Simulation summary

With ωB97M-V//ωB97X-D3(BJ), we obtain for the reactant complex of the gas-phase reaction Al(CH3CH(CH3)O)(CH3)2 + Si(NH2)4 → Al(CH3CH(CH3)O)(CH3)(NH2) + Si(CH3)(NH2)3 (singlet; second reactant: a molecular model of an amino group; surface modeled: silicon nitride) (remark: not checked against measurements) a H<sub>rel</sub> (298 K, separated reactants as zero) of -116.6 kJ/mol.